Computed values

rev-vdW-DF2 gives CCHCHCHCHO adsorbed on Rh(211) a minimum bond length from adsorbed-species carbon to surface rhodium of 2.12 Å, a minimum bond length from adsorbed-species oxygen to surface rhodium of 2.18 Å, a maximum C–C bond distance in the adsorbate of 1.47 Å and a length of the C–O bond in the adsorbed state of 1.35 Å.